DFT results

At the WC level, CsY2RbS4 (P-6m2, #187) shows a me* of 0.54 mₑ. At the revTPSS level, Sr3S2Se (P-3m1, #164) shows a me* of 0.40 mₑ. At the rev-vdW-DF2 level, MgCdZnTe3 (Imm2) shows a me* of 0.10 mₑ. At the PBEsol level, Be4SO7 (F-43m, #216) shows a me* of 0.34 mₑ. According to r²SCAN+rVV10, Mg2SnGeP4 (I-4) (remark: doubtful) has a me* of 0.40 mₑ. According to vdW-DF2, barium pyrovanadate (C2/m, #12) (remark: doubtful) has a me* of 2.84 mₑ. According to r2SCAN, AgPSnS4 (Imma) (remark: doubtful: the gap is so narrow that the bands may be inverted) has a me* of 0.35 mₑ. At the rVV10 level, Au4Se4BrCl3 (P1) shows a me* of 0.25 mₑ. According to HLE17, CdAg2O4 (I41/a, #88) has a me* of 2.10 mₑ. According to r2SCAN, HgTa2O6 (Imm2) has a me* of 0.58 mₑ. At the r2SCAN level, InAcSe2 (R-3m, #166) shows a me* of 0.74 mₑ. At the HLE17 level, GeHfN2O (Cm) (remark: doubtful) shows a me* of 0.57 mₑ. According to HSE06, CdCN2 (I-42d) has a me* of 0.79 mₑ. At the PBEsol level, ZnAlSbTe (R3m) shows a me* of 0.11 mₑ. At the PBEsol level, ZnCd5Se3STe2 (Cm, #8) shows a me* of 0.06 mₑ. According to optB88-vdW, LaAgTe2 (R-3m, #166) has a me* of 0.62 mₑ. According to HSE06, NbTaZn4N6 (C2, #5) has a me* of 0.69 mₑ. At the HSE06 level, Zn2MgCaSr2N4 (Amm2, #38) shows a me* of 0.27 mₑ. According to PBEsol+D3(BJ), Cd5S2Te3 (I-4m2, #119) has a me* of 0.07 mₑ. At the mBJ level, SnIn2TeO8 (Cmmm, #65) shows a me* of 0.31 mₑ. According to PBEsol, InSbS (P21/m, #11) has a me* of 0.12 mₑ. According to PBEsol, Al3Ag2LiO6 (C2/m, #12) has a me* of 0.59 mₑ. At the HSEsol level, Be4HgSTe4 (R3m, #160) shows a me* of 0.47 mₑ. According to LMBJ, InRbS2 (I-4m2, #119) has a me* of 0.37 mₑ. According to mTASK, AlInSc2N4 (Cmmm, #65) has a me* of 0.37 mₑ. At the revTPSS level, KCdIrH6 (F-43m) (remark: doubtful) shows a me* of 1.21 mₑ. At the rVV10 level, SnZrHfS6 (R3, #146) (remark: doubtful: the gap is so narrow that the bands may be inverted) shows a me* of 0.61 mₑ. According to mTASK, K3NaCl4 (Cmmm) has a me* of 0.53 mₑ. At the PBEsol level, NbCaNO2 (P4mm, #99) (remark: doubtful) shows a me* of 0.61 mₑ. At the rVV10 level, Ir4SeS3F4 (R3m, #160) shows a me* of 1.68 mₑ. At the r²SCAN+rVV10 level, RuNO2F6 (Cmmm) (remark: doubtful) shows a me* of 6.14 mₑ. At the r2SCAN level, SrZnO2 (R-3m) shows a me* of 0.29 mₑ.